First-principles data

1. α-tellurium(IV) oxide [P4_12_12], B_Te center, with the pure elements as reservoirs: r2SCAN with HSE06 band edges (remark: not checked against measurements) ΔHf (EF = E_VBM + Eg/2) -2.55 eV, most stable charge state with the Fermi level at midgap -1 e
2. orthorhombic ordered Hf0.5Zr0.5O2 [Cmmm], N_i center, with the pure elements as reservoirs: HSE06 (remark: a lower state may be missing; not checked against measurements) ΔHf (EF = E_VBM + Eg/2) 4.18 eV, most stable charge state with the Fermi level at midgap -1 e, formation energy (charge +3, Fermi level at VBM) -0.51 eV, formation energy (charge +2, Fermi level at VBM) 0.93 eV, formation energy (charge +1, Fermi level at VBM) 2.80 eV, formation energy (charge 0, Fermi level at VBM) 4.70 eV
3. YAG (Y3Al5O12) [Ia-3d], interstitial N, with the pure elements as reservoirs: r2SCAN with HSE06 band edges (remark: a lower state may be missing; not checked against measurements) ΔHf (EF = E_VBM + Eg/2) 5.27 eV, most stable charge state with the Fermi level at midgap 0.00 e
4. α-GeTe [R3m], N on Te's site, with the pure elements as reservoirs: rev-vdW-DF2 with HSE06 band edges (remark: not checked against measurements) ΔHf (EF = E_VBM + Eg/2) 1.28 eV, most stable charge state with the Fermi level at midgap -1 e
5. rhombohedral diantimony tritelluride, Cu_i center, with the pure elements as reservoirs: rev-vdW-DF2 with HSE06 band edges (remark: an unsure finite-size correction; a lower state may be missing; not checked against measurements) ΔHf (EF = E_VBM + Eg/2) 0.74 eV, most stable charge state with the Fermi level at midgap 1 e
6. alpha-trisilicon tetranitride [P31c], Y_Si center, on the 6c site with 4 N neighbours at a mean 1.74 Å, with the pure elements as reservoirs: HSE06 (remark: a hybrid suits this metal reservoir poorly; not checked against measurements) ΔHf (EF = E_VBM + Eg/2) 1.41 eV, most stable charge state with the Fermi level at midgap -1 e, formation energy (charge +2, Fermi level at VBM) 2.34 eV, formation energy (charge +1, Fermi level at VBM) 2.64 eV, formation energy (charge 0, Fermi level at VBM) 3.00 eV, formation energy (charge -1, Fermi level at VBM) 4.47 eV
7. gallium mononitride, K_Ga center, with the pure elements as reservoirs: HSE06 (remark: not checked against measurements) ΔHf (EF = E_VBM + Eg/2) 6.88 eV, most stable charge state with the Fermi level at midgap -2 e, formation energy (charge +1, Fermi level at VBM) 6.72 eV, formation energy (charge 0, Fermi level at VBM) 7.50 eV, formation energy (charge -1, Fermi level at VBM) 8.57 eV, formation energy (charge -2, Fermi level at VBM) 10.09 eV
8. rhombohedral IGZO [R3m], As_In center, with the pure elements as reservoirs: rev-vdW-DF2 with HSE06 band edges (remark: not checked against measurements) ΔHf (EF = E_VBM + Eg/2) 0.59 eV, most stable charge state with the Fermi level at midgap 2 e
9. 3C-SiC [F-43m], In on C's site, with the pure elements as reservoirs: HSE06 (remark: not checked against measurements) ΔHf (EF = E_VBM + Eg/2) 9.24 eV, most stable charge state with the Fermi level at midgap 2 e, formation energy (charge +4, Fermi level at VBM) 6.43 eV, formation energy (charge +3, Fermi level at VBM) 6.54 eV, formation energy (charge +2, Fermi level at VBM) 7.01 eV, formation energy (charge +1, Fermi level at VBM) 8.21 eV
10. wurtzite beryllium monoxide, H_O center, with the pure elements as reservoirs: rev-vdW-DF2 with HSE06 band edges (remark: not checked against measurements) ΔHf (EF = E_VBM + Eg/2) 6.70 eV, most stable charge state with the Fermi level at midgap 1 e
11. orthorhombic disilicon dinitride oxide [Cmc2_1], Be_Si center, with the pure elements as reservoirs: rev-vdW-DF2 with HSE06 band edges (remark: an unsure finite-size correction; not checked against measurements) ΔHf (EF = E_VBM + Eg/2) 1.38 eV, most stable charge state with the Fermi level at midgap -2 e
12. quartz (silicon(IV) oxide) [P3_221], N_i center, with the pure elements as reservoirs: r2SCAN with HSE06 band edges (remark: a lower state may be missing; not checked against measurements) ΔHf (EF = E_VBM + Eg/2) 4.55 eV, most stable charge state with the Fermi level at midgap 0.00 e